formula & case & functional & remark & result \\
\hline
bare Pt(111) & Hf atom (in Cl3Hf; bonded to 3 Cl, and to 3 Pt of the surface) of the adsorbed product of the step HfCl4 → HfCl3* + Cl*, coverage 0.94 per nm² & PBEsol ΔSCF on r2SCAN+rVV10 geometries & not checked against measurements; the program warned about the relaxation's electronic state; the product may have lower forms; less sure for a transition metal in a compound & work-function-corrected Hf 4f7/2 binding energy shift vs. Hf with 4 bonded Cl neighbours in HfCl$_{4}$ vapour (Φ of the adsorbate-free surface added) -2.67 eV \\
Mo(110) with half a monolayer of O adsorbed at three-fold hollows in a (2×1) pattern & Hf atom (in C11H13Hf; bonded to 11 C, and to 2 O of the surface) of reacted HfCp2Me2 (split into C11H13Hf (on O) and CH3 (on Mo)), coverage 0.89 per nm² & RPBE ΔSCF on r2SCAN+rVV10 geometries & not checked against measurements; other products may be lower; less sure for a transition metal in a compound & core-level Hf 4f7/2 binding-energy shift (relative to Hf bonded to 12 C in gaseous HfCp2Me2, after adding the adsorbate-free surface's work function) 0.09 eV \\
dehydrated a-SiO$_{2}$ (strained, exposed Si sites, 1.4 free OH nm⁻²) & Hf atom (bonded to 4 I, and to O of the surface) of intact adsorbed HfI4, coverage 0.69 per nm² & PBEsol ΔSCF on r2SCAN+rVV10 geometries & not checked against measurements; one small patch, and a learned potential made the glass; the surface is metastable, as it has a lower form; at best metastable, as a reacted form is lower; less sure for a transition metal in a compound & shift in Hf 4f7/2 core ionisation energy relative to hafnium attached to 4 I in HfI$_{4}$ gas -0.55 eV \\
bare monoclinic ZrO2(-111) & Hf atom (bonded to 3 N and 5 C, and to 2 O of the surface) of intact adsorbed HfCp(NMe2)3, coverage 0.75 per nm² & r2SCAN ΔSCF on r2SCAN+rVV10 geometries & not checked against measurements; less sure for a transition metal in a compound & Hf 4f7/2 XPS chemical shift relative to hafnium bonded to 3 N and 5 C in gaseous cyclopentadienyl tris(dimethylamino)hafnium 0.66 eV; initial-state part of the Hf 4f7/2 shift (relative to Hf bonded to 3 N and 5 C in gaseous HfCp(NMe2)3) 1.72 eV; final-state (screening) part of the Hf 4f7/2 shift (relative to Hf bonded to 3 N and 5 C in gaseous HfCp(NMe2)3) -1.06 eV \\
hydroxylated m-HfO$_{2}$(-111) with terminal and bridging OH coverages of 2.3 and 2.3 nm⁻² & surface Hf atom (bonded to 6 O, and to O of the adsorbate; 1.8 Å below the adsorbate-free surface's top heavy atom) beside intact adsorbed H2O2, coverage 0.76 per nm² & HSE06 ΔSCF on r2SCAN+rVV10 geometries & its lab check passed, but had no case like this; less sure for a transition metal in a compound & ΔBE(Hf 4f7/2) vs. the substrate peak 0.13 eV \\
clean anatase-TiO$_{2}$(101) slab & Hf atom (in C6H18HfN3; bonded to 3 N, and to 3 O of the surface) of the adsorbed product of the step Hf(NMe2)4 → Hf(NMe2)3* + NMe2*, coverage 0.86 per nm² & r2SCAN ΔSCF on r2SCAN+rVV10 geometries & not checked against measurements; the product may have lower forms; less sure for a transition metal in a compound & Hf 4f7/2 core-level shift referenced to Hf bound to 4 N in gaseous TDMAH 1.56 eV; initial-state part of the Hf 4f7/2 shift (relative to Hf bonded to 4 N in gaseous Hf(NMe2)4) 2.70 eV; final-state (screening) part of the Hf 4f7/2 shift (relative to Hf bonded to 4 N in gaseous Hf(NMe2)4) -1.14 eV \\
(010)-oriented β-Ga$_{2}$O$_{3}$ with a hydroxylated surface (terminal OH: 5.8 × 10¹⁴ cm⁻², bridging OH: 5.8 × 10¹⁴ cm⁻²) & Hf atom (in C9H24HfN3; bonded to 3 N, and to 3 O of the surface) of the adsorbed product of the step O-H* + Hf(NEtMe)4 → O-Hf(NEtMe)3* + HNEtMe, coverage 0.73 per nm² & r2SCAN ΔSCF on r2SCAN+rVV10 geometries & not checked against measurements; the product may have lower forms; less sure for a transition metal in a compound & Hf 4f7/2 XPS chemical shift vs. Hf bonded to 4 N in TEMAHf vapor -0.12 eV; initial-state part of the Hf 4f7/2 shift (relative to Hf bonded to 4 N in gaseous Hf(NEtMe)4) 0.64 eV; final-state (screening) part of the Hf 4f7/2 shift (relative to Hf bonded to 4 N in gaseous Hf(NEtMe)4) -0.76 eV \\
(0001) surface of β-Si$_{3}$N$_{4}$ with NH$_{2}$ and NH coverages of 6.0 and 6.0 nm⁻² & Hf atom (bonded to 4 F, and to N of the surface) of intact adsorbed HfF4, coverage 0.67 per nm² & PBEsol ΔSCF on r2SCAN+rVV10 geometries & not checked against measurements; less sure, as electrons probably drifted into a level that the hole pulls down; less sure for a transition metal in a compound & shift in Hf 4f7/2 core ionisation energy relative to hafnium attached to 4 F in HfF$_{4}$ gas -3.65 eV \\